DFT results

PET-OMat-S (machine-learned potential) run on In2Ga3AlP6 [Cm] finished: frequency of the lowest Γ-point optical mode (negative values denote imaginary frequencies) = 51.84 1/cm